Calculated properties

Ba$_3$Ir$_4$Ga$_4$ (I$\bar{4}$3m) by DFT-r2SCAN -> net magnetic moment μ 0.00 μ_B/atom